DFT results

crystal  case  theory  remark  result
β-Si₃N₄(0001) (NH₂: 6.0 nm⁻², NH: 6.0 nm⁻²)  etch step (*N)2(*NH)Ti(NH2) + HF(g) + H2O(g) → (*N)2(*NH)TiF + H2O(g) + NH3(g) (HF replacing NH2, with H2O as the proton's relay; Ti in place of the reacting Si atom), cell area 1.50 nm²  transition-state theory on HSE06-D3(BJ)//r2SCAN+rVV10 with a ωB97M-V cluster correction  r2SCAN+rVV10 missed its lab check on barriers  common logarithm of the rate coefficient in s⁻¹ for crossing the barrier from the adsorbed state at 25 °C 11.0; common logarithm of the rate coefficient in s⁻¹ for crossing the barrier from the adsorbed state at 250 °C 11.7; common logarithm of the rate coefficient in s⁻¹ for crossing the barrier from the adsorbed state at 600 °C 12.1
2×1-reconstructed clean Si(001)  reaction SiH3CH3(g) → SiH2CH3* + H* (dissociative adsorption) at the two atoms of one dimer (bare Si and bare Si), 2.36 nm² supercell  transition-state theory on rev-vdW-DF2//r2SCAN+rVV10  r2SCAN+rVV10 missed its lab check on barriers  log10 of the rate coefficient in s⁻¹ for crossing the barrier out of the adsorbed state at 800 °C 10.6; log10 of the rate coefficient in s⁻¹ for crossing the barrier out of the adsorbed state at 1000 °C 10.9
Ge(001)-(2×1):H  reaction H* + H* → H2(g) (recombinative desorption) at the two atoms of one dimer (Ge-H and Si-H), 2.56 nm² supercell  transition-state theory on r2SCAN+rVV10  this method missed its lab check on barriers; a higher saddle may lie on the way; other bonds change too; the surface rearranged as it relaxed  base-10 logarithm of the barrier-crossing rate constant in s⁻¹ at 300 °C -5.3; base-10 logarithm of the barrier-crossing rate constant in s⁻¹ at 400 °C -2.5; base-10 logarithm of the barrier-crossing rate constant in s⁻¹ at 500 °C -0.4
SiO₂(101) (α-cristobalite, 4.9 single silanols/nm²)  reaction O-H* + SiH3(NiPr2) → O-SiH2(NiPr2)* + H2 (first ligand exchange), cell area 1.63 nm²  transition-state theory on rev-vdW-DF2//r2SCAN+rVV10  r2SCAN+rVV10 missed its lab check on barriers  common logarithm of the rate coefficient in s⁻¹ for reaction from the adsorbed state at T = 100 °C -7.3; common logarithm of the rate coefficient in s⁻¹ for reaction from the adsorbed state at T = 200 °C -3.3; common logarithm of the rate coefficient in s⁻¹ for reaction from the adsorbed state at T = 300 °C -0.6; common logarithm of the rate coefficient in s⁻¹ for reaction from the adsorbed state at T = 400 °C 1.2
Al(111) with 3.6 Cl per nm² on its terrace  etch step *AlCl2 + *Cl → AlCl3(g) (the Al is an adatom, and takes Cl from the terrace), 1.10 nm² cell  transition-state theory on rev-vdW-DF2//r2SCAN+rVV10  not checked against measurements; the products lie above the transition state  log10 of the first-order rate constant k (s⁻¹) for crossing the barrier at 25 °C 11.4; log10 of the first-order rate constant k (s⁻¹) for crossing the barrier at 250 °C 11.9; log10 of the first-order rate constant k (s⁻¹) for crossing the barrier at 600 °C 12.1
clean Ge(001)-2×1, strained by −3.0% in its plane  reaction BH3(g) → BH2* + H* (dissociative adsorption) at the two atoms of one dimer (bare Ge and bare Ge), 2.41 nm² cell  transition-state theory on rev-vdW-DF2//r2SCAN+rVV10  r2SCAN+rVV10 missed its lab check on barriers  log10 of the rate coefficient in s⁻¹ for crossing the barrier out of the adsorbed state at 300 °C 11.6; log10 of the rate coefficient in s⁻¹ for crossing the barrier out of the adsorbed state at 400 °C 11.8; log10 of the rate coefficient in s⁻¹ for crossing the barrier out of the adsorbed state at 500 °C 12.0